DFT results

| compound | symmetry | method | remark | relative energy E_rel (reference: R3m structure) [meV/atom] |
|---|---|---|---|---|
| rock-salt InSe | Fm-3m | r2SCAN+D3(BJ) | doubtful | 100.9 |
| cubic SnHfO₃ | - | rSCAN | - | 167.8 |
| SrCO3 | C2/m | SevenNet-0 (machine-learned potential) | - | 4.14 |